Computed values

Formula	Space group	measured	Method	Formation energy from the elements [eV/atom]
strontium dioxide	I4/mmm, no. 139	formation enthalpy -2.22 eV/atom (298 K)	r2SCAN meta-GGA	-2.09
AlTaWO7	Pnna	-	r2SCAN+rVV10	-2.83
GaZrAg₂	Pmm2, no. 25	-	r2SCAN meta-GGA	-0.24
Fe₆Mn₂Ta	I4₁/amd, no. 141	-	r2SCAN meta-GGA	-0.01
Zn₂PtPd	P4/mmm, no. 123	-	r2SCAN meta-GGA	-0.62
Rh₃Te₈	P2₁2₁2, no. 18	-	r2SCAN meta-GGA	-0.38
ZnNi2ZrO5	Pc	-	r2SCAN+U	-2.15
Zr₃O₇	P1̄, no. 2	-	r2SCAN+rVV10	-3.36